Q: What does LDA give for BaCdSe2O6 (R-3)?
A: The formation energy is -1.5 eV per atom.

Task: estimate the HSE06 result for tetragonal Sr₂PtAu (P4/mmm, no. 123).
Answer: formation energy -0.7 eV per atom

Q: What does PET-OMat-S (machine-learned potential) give for BaAg2Ga3 (P6/mmm)?
A: The formation energy is -0.3 eV per atom.

Task: estimate the MACE-MPA-0 (machine-learned potential) result for tetragonal YPdHgGe₂ (I4̄m2, no. 119).
Answer: formation energy -0.4 eV per atom

Task: estimate the TM result for tetragonal Au₃InSb₂ (I4/mmm, no. 139).
Answer: formation energy 0.0 eV per atom

Q: What does PBEsol give for Mg2RhAlIn2 (C2/m)?
A: The formation energy is -0.2 eV per atom.

Task: estimate the r2SCAN+SOC result for tetragonal RuCu (P4/nmm, no. 129) (remark: doubtful: it includes the strain energy of another functional's geometry).
Answer: formation energy 0.2 eV per atom

Q: What does WC give for trigonal Rb₂SrO₂ (P3̄m1, no. 164) (remark: doubtful: it includes the strain energy of another functional's geometry)?
A: The formation energy is -1.7 eV per atom.

Task: estimate the HSE06 result for ZrGa2In (P4/mmm).
Answer: formation energy -0.4 eV per atom

Task: estimate the r2SCAN+SOC result for tetragonal Ag₄Cu (I4/mmm, no. 139).
Answer: formation energy 0.1 eV per atom

Q: What does HSE06 give for orthorhombic Ta₂Nb₂CN (Imm2, no. 44) (remark: doubtful: it includes the strain energy of another functional's geometry)?
A: The formation energy is -0.7 eV per atom.

Task: estimate the RPA@r2SCAN result for tetragonal VRuCu₂ (P4/mmm, no. 123).
Answer: formation energy 0.0 eV per atom

Task: estimate the HSE06 result for tetragonal Sc₂VZn (P4/mmm, no. 123) (remark: not the ground state; doubtful: it includes the strain energy of another functional's geometry).
Answer: formation energy 0.0 eV per atom

Task: estimate the N12 result for elpasolite Cs2NaLuBr6 (Fm-3m).
Answer: formation energy -1.8 eV per atom

Q: What does vdW-DF give for trigonal KSi (P3m1, no. 156)?
A: The formation energy is 0.0 eV per atom.

Q: What does MS-B86bl give for cubic CdRhNiIn (F4̄3m, no. 216)?
A: The formation energy is -0.1 eV per atom.